DFT results

We ran r²SCAN on the (0001) surface of CuSb (P63/mmc) and found that its surface formation energy is 0.54 J/m². When the (-2 2 1) W11Al4 surface (P-1, No. 2) is calculated with r²SCAN, the surface formation energy is 2.80 J/m². We ran r2SCAN+rVV10 on the (1 1 1) Cu2ZnSiTe2Se2 surface (Fmm2, No. 42) and found that its surface formation energy is 0.52 J/m². We ran RPBE on a (1 0 0)-oriented surface of testibiopalladite (PdSbTe) and found that its surface formation energy is 0.25 J/m². When the (017) surface of ZnGaPbSb3 (Imm2) is calculated with r2SCAN+rVV10, the surface formation energy is 0.54 J/m². When the (210) surface of antiperovskite Mn3CuN (Pm-3m) is calculated with r²SCAN, the surface formation energy is 1.81 J/m². When the (0 0 1) GdMo5O8 surface (P21/c, No. 14) is calculated with r²SCAN, the surface formation energy is 1.40 J/m². We ran r²SCAN on the (111) surface of SrPdCd4 (Pmma) and found that its surface formation energy is 0.77 J/m².